DFT results

Randomly placed Ag atoms on Rh sites in Rh (space group Fm-3m) (2.9 per 100 lattice sites) was studied in LDA on PBEsol geometries, where its g(E$_F$), electronic density of states per atom at the Fermi level equals 1.2 states/(eV atom). A random distribution of Ge on the Al sublattice of aluminum (space group Fm$\bar{3}$m, No. 225) (12.0 per 100 lattice sites) was studied in LDA on PBEsol geometries, where its g(E$_F$), electronic density of states per atom at the Fermi level equals 0.41 states/(eV atom). An unsupported 0.83-nm-thick nanosheet with (10$\bar{1}$0) faces, made of Al$_3$Ir (space group P6$_3$/mmc, No. 194) (7 atomic layers, both faces Al-terminated) was studied in r²SCAN, where its g(E$_F$), electronic density of states per atom at the Fermi level equals 0.203 states/(eV atom). Within LDA on PBEsol geometries, amorphous Ni72Al18N10 (melt-quenched, begun with parallel moments) (remark: a learned potential made the glass) is found to have a total DOS per atom at the Fermi energy of 0.78 states/(eV atom).